Task: estimate the DFT (r2SCAN) result for La2Au2Si3 (space group Cmcm).
Answer: imaginary dielectric function ε2 (interband only) at 3 eV 14 and imaginary dielectric function ε2 (interband only) at 5 eV 8.4

Q: What does DFT (r2SCAN) give for tetragonal intermetallic CrGa₂ (space group P4/mmm, #123)?
A: The imaginary dielectric function ε2 (interband only) at 0.5 eV is 15, the imaginary dielectric function ε2 (interband only) at 0.75 eV is 8.1, the imaginary dielectric function ε2 (interband only) at 1 eV is 8.8, the imaginary dielectric function ε2 (interband only) at 1.25 eV is 9.1, the imaginary dielectric function ε2 (interband only) at 1.5 eV is 8.7 and the imaginary dielectric function ε2 (interband only) at 2 eV is 21.

Task: estimate the DFT (r2SCAN) result for orthorhombic intermetallic CaMg₅Ni₂ (space group Immm, #71).
Answer: imaginary dielectric function ε2 (interband only) at 0.5 eV 94, imaginary dielectric function ε2 (interband only) at 0.75 eV 44, imaginary dielectric function ε2 (interband only) at 1 eV 28, imaginary dielectric function ε2 (interband only) at 1.25 eV 22, imaginary dielectric function ε2 (interband only) at 1.5 eV 16 and imaginary dielectric function ε2 (interband only) at 2 eV 18

Q: What does DFT (r2SCAN) give for trigonal B₂K₃O₆Sr (space group P3̄m1, #164)?
A: The imaginary dielectric function ε2 (interband only) at 0.5 eV is 0.00, the imaginary dielectric function ε2 (interband only) at 0.75 eV is 0.00, the imaginary dielectric function ε2 (interband only) at 1 eV is 1.3, the imaginary dielectric function ε2 (interband only) at 1.25 eV is 1.9, the imaginary dielectric function ε2 (interband only) at 1.5 eV is 1.0 and the imaginary dielectric function ε2 (interband only) at 2 eV is 0.00.

Task: estimate the DFT (r2SCAN) result for hexagonal intermetallic Co₃InSn₂ (space group P6/mmm, #191).
Answer: imaginary dielectric function ε2 (interband only) at 3 eV 13 and imaginary dielectric function ε2 (interband only) at 5 eV 13

Q: What does r²SCAN+rVV10 give for monoclinic francium lead antimonide (FrPbSb) (space group C2/m, #12)?
A: The imaginary dielectric function ε2 (interband only) at 0.5 eV is 0.12, the imaginary dielectric function ε2 (interband only) at 0.75 eV is 2.1, the imaginary dielectric function ε2 (interband only) at 1 eV is 5.2, the imaginary dielectric function ε2 (interband only) at 1.25 eV is 4.4, the imaginary dielectric function ε2 (interband only) at 1.5 eV is 4.2 and the imaginary dielectric function ε2 (interband only) at 2 eV is 7.0.

Task: estimate the DFT (r2SCAN) result for orthorhombic intermetallic Sr₂CuIn₃ (space group Fmmm, #69).
Answer: imaginary dielectric function ε2 (interband only) at 0.5 eV 47, imaginary dielectric function ε2 (interband only) at 0.75 eV 31, imaginary dielectric function ε2 (interband only) at 1 eV 26, imaginary dielectric function ε2 (interband only) at 1.25 eV 21, imaginary dielectric function ε2 (interband only) at 1.5 eV 17 and imaginary dielectric function ε2 (interband only) at 2 eV 13

Task: estimate the DFT (r2SCAN) result for orthorhombic intermetallic TiMo₂Ga (space group Ama2, #40).
Answer: imaginary dielectric function ε2 (interband only) at 0.5 eV 100, imaginary dielectric function ε2 (interband only) at 0.75 eV 61, imaginary dielectric function ε2 (interband only) at 1 eV 42, imaginary dielectric function ε2 (interband only) at 1.25 eV 35, imaginary dielectric function ε2 (interband only) at 1.5 eV 35 and imaginary dielectric function ε2 (interband only) at 2 eV 29